Calculated properties

## ordered Sn0.5Ge0.25Si0.25O2 (P2/m), ε_biax = +4.5% in the (001) plane, all other strains zero
DFT-PBEsol results
hole conductivity effective mass (directional harmonic mean): 3.402 mₑ
strain energy Es: 61.32 meV atom⁻¹
⟨σ∥⟩ (tension positive): 19.52 GPa